Calculations on nonpolar orthorhombic Pbcn Hf$_{0.5}$Zr$_{0.5}$O$_{2}$ co-doped with 6.25% Sc on the cation sublattice and 3.12% H on the anion sublattice (stress-free, one quasi-random Hf15Zr15Sc2O62H2 cell) with r2SCAN+rVV10 yield an effective coordination number of O of 2.9, a mean bond length of O of 2.084 Å, an effective coordination number of H of 3.0 and a mean bond length of H of 2.184 Å.

With r2SCAN+rVV10, we obtain for Y/W co-substituted Pca2₁ HfO$_{2}$ (Y on 12.5% of cation sites, W on 6.25% of cation sites) (stress-free, one quasi-random Hf26Y4W2O64 cell) an effective coordination number of O of 3.2 and a mean bond length of O of 2.117 Å.

Calculations on antipolar Pbca-Hf$_{0.5}$Zr$_{0.5}$O$_{2}$ with 12.5% of the host cations replaced by gallium and 3.12% of the oxygen sites left vacant to compensate (clamped to the polar phase's (111) plane at -2% biaxial strain, in its own lowest orientation, one quasi-random Hf14Zr14Ga4O62 cell) with r2SCAN+rVV10 yield an effective coordination number of O of 3.3 and a mean bond length of O of 2.101 Å.

With r2SCAN+rVV10, we obtain for layered hexagonal (held flat) Zn0.67Mg0.33O with Sr on 16.7% of the cation sites (stress-free, one quasi-random Zn24Mg16Sr8O48 cell) an effective coordination number of O of 4.1 and a mean bond length of O of 2.063 Å.

Calculations on layered hexagonal phase of ZnO containing sodium at 4.17% and gallium at 4.17% of the cation sites, constrained to stay flat (stress-free, one quasi-random Zn44Na2Ga2O48 cell) with r2SCAN+rVV10 yield an effective coordination number of O of 4.4 and a mean bond length of O of 2.023 Å.

Calculations on nonpolar orthorhombic Pbcn Hf$_{0.5}$Zr$_{0.5}$O$_{2}$ co-doped with 3.12% Y on the cation sublattice and 1.56% F on the anion sublattice (stress-free, one quasi-random Zr16Hf15YO63F cell) with r2SCAN+rVV10 yield an effective coordination number of O of 2.9, a mean bond length of O of 2.090 Å, an effective coordination number of F of 3.0 and a mean bond length of F of 2.211 Å.

Calculations on erbium-doped Hf$_{0.5}$Zr$_{0.5}$O$_{2}$ in the polar Pca2_1 phase, Er on 6.25% of cation sites with compensating V_O on 1.56% of O sites (clamped to the polar phase's (111) plane at +2% biaxial strain, in its own lowest orientation, one quasi-random Hf15Zr15Er2O63 cell) with r2SCAN+rVV10 yield an effective coordination number of O of 3.3 and a mean bond length of O of 2.150 Å.

With r2SCAN+rVV10, we obtain for antipolar orthorhombic (Pbca) HfO2 with Sr on 6.25% of the cation sites and Ta on 12.5% of the cation sites (stress-free, one quasi-random Hf26Ta4Sr2O64 cell) an effective coordination number of O of 3.3 and a mean bond length of O of 2.121 Å.

Calculations on antipolar orthorhombic (Pbca) ZrO$_{2}$ co-doped with 6.25 cat.% Al and 6.25 cat.% Ta (clamped to the polar phase's (001) plane at -2% biaxial strain, in its own lowest orientation, one quasi-random Zr28Al2Ta2O64 cell) with r2SCAN+rVV10 yield an effective coordination number of O of 3.3 and a mean bond length of O of 2.121 Å.

Calculations on antipolar orthorhombic HfO$_{2}$ (Pbca) with 12.5 cat.% Al, 6.25 cat.% Si and charge-compensating oxygen vacancies (3.12% of O sites) (stress-free, one quasi-random Hf26Al4Si2O62 cell) with r2SCAN+rVV10 yield an effective coordination number of O of 3.0 and a mean bond length of O of 2.034 Å.

With r2SCAN+rVV10, we obtain for antipolar Pbca-Hf$_{0.5}$Zr$_{0.5}$O$_{2}$ with 3.12% of the host cations replaced by zinc and 1.56% of the oxygen sites left vacant to compensate (clamped to the polar phase's (001) plane at +2% biaxial strain, in its own lowest orientation, one quasi-random Zr16Hf15ZnO63 cell) an effective coordination number of O of 3.4 and a mean bond length of O of 2.148 Å.

With r2SCAN+rVV10, we obtain for rock salt ZnO with Li on 4.17% of the cation sites and Y on 4.17% of the cation sites (stress-free, one quasi-random Zn44Li2Y2O48 cell) an effective coordination number of O of 5.9 and a mean bond length of O of 2.134 Å.